Simulation summary

KP (#19)
functional: HSE06
computed least direct gap: 1.77 eV

RhNbP(210) surface (#62)
functional: r2SCAN
work function: 4.45 eV

SnAlCuSe₄ (#82)
functional: r2SCAN
net magnetic moment: 0.00 μB per atom

Hf₃ScN₄(100) surface (#221)
functional: the study of adsorption in HSE06 (starting from r2SCAN's structures)
remark: on one of two sides that nearly tie
adsorption energy of H by HSE06: -0.73 eV

SnLi₂SeS₂(110) surface (#36)
functional: r2SCAN
surface energy: 0.44 J/m²

HoSbO₄(001) surface (#2)
functional: r2SCAN
remark: 4f levels left out
ionization potential: 5.83 eV

Ti6SiC4 (Cmcm)
functional: r2SCAN
formation energy: -0.95 eV per atom

Mg2Ti3O8 (P63mc)
functional: DD-RSH-CAM
computed excess of the least direct gap over the band gap by DD-RSH-CAM: 0.15 eV

Zr2Ge (I4/mcm)
functional: r2SCAN
volume: 20.0 Å³ per atom

NaCl-type SnAs(111) surface
functional: r2SCAN+rVV10
surface energy: 0.53 J/m²

Mg2ZnS3 (Cc), Sb on S's site
functional: r2SCAN, against HSE06's band edges
defect's donor level, below the conduction-band bottom: 2.81 eV
defect's acceptor level, above the valence-band top: 2.24 eV
defect's deepest level, from the nearer band edge: 1.86 eV

Ir₅Y₆(100) surface (#71)
functional: r2SCAN
surface energy: 1.45 J/m²

Ni₄V₃As₄ (#6)
functional: r2SCAN
formation energy: -0.48 eV per atom

Cd5TeS4 (I-4)
functional: r2SCAN
density: 5.01 g/cm³
energy above competing phases: 18 meV/atom
cohesive energy: 2.69 eV/atom

CsSbSe₂ (#2)
functional: r2SCAN+rVV10
bulk modulus: 18 GPa

UIn₂Sr₃O₉ (#14)
functional: r2SCAN
volume: 14.4 Å³ per atom

Ru₁₁Co₅ (#123)
functional: r2SCAN
volume: 13.4 Å³ per atom

RuCaO₃(101) surface (#62)
functional: r2SCAN
surface energy: 1.45 J/m²

Be36Si(CN2)35N2 (I-42m)
functional: r2SCAN
formation energy: -0.52 eV per atom

CuIn3P2Te2 (P-4m2)
functional: HSE06
complexity factor of the holes in HSE06: 0.8
hole mass in HSE06, in the lightest direction: 0.27 mₑ
hole mass in HSE06, in the heaviest direction: 0.79 mₑ
least vertical distance from the holes' band to the next, near its edge, in HSE06: 0.16 eV
assured complexity factor of the holes in HSE06: 0.8
assured density-of-states mass of the holes in HSE06: 0.30 mₑ

Zn₃RhBa (#74)
functional: r2SCAN+rVV10
volume: 21.9 Å³ per atom

Ga₃Fe₇ (#166)
functional: r2SCAN
net magnetic moment: 1.78 μB per atom

AuTlTe₃ (#15)
functional: r2SCAN+rVV10
volume: 32.2 Å³ per atom

TaBa₃As₃O (#62), Fe at the Ta position
functional: r2SCAN+rVV10, against HSE06's band edges
defect's donor level, below the conduction-band bottom: 1.58 eV
defect's acceptor level, above the valence-band top: 0.59 eV
defect's deepest level, from the nearer band edge: 0.67 eV

ordered Hf₀.₅Zr₀.₅ (#187)
functional: r2SCAN
formation energy: 0.01 eV per atom

AgNiLa(210) surface (#62), spin-restricted
functional: r2SCAN
work function: 3.14 eV

Sc₃SiS₂ (#164)
functional: r2SCAN
computed band gap: 0.00 eV

ilmenite-type LiAsO₃, start: r²SCAN
functional: G0W0@r2SCAN
least direct gap by G0W0 from r2SCAN: 7.13 eV
excess of the least direct gap over the band gap by G0W0 from r2SCAN: 0.25 eV

Al₅Li(10-10) surface (#191)
functional: r2SCAN+rVV10
remark: perhaps lowered by a distortion
surface energy: 0.78 J/m²

alpha-Cu₂BaSe₂
functional: r2SCAN
density: 6.47 g/cm³
energy above competing phases: 1 meV/atom
cohesive energy: 4.03 eV/atom

Y₂O₂Te (#139)
functional: r2SCAN+rVV10
volume: 18.9 Å³ per atom

Cu₃IrY₄ (#25)
functional: r2SCAN
net magnetic moment: 0.00 μB per atom